At the HSE06 level, fluorite-type SiO2 (Fm-3m) shows a calculated E_gap of 3.61 eV. Measurements on SiO2 (quartz, P3121) find a band gap of 9.0 eV (approximate).
At the MACE-MPA-0 (machine-learned potential) level, Fe3Cd2B2 (Cmmm, No. 65) shows a lowest optical phonon frequency at Γ (imaginary shown as negative) of 65.12 1/cm.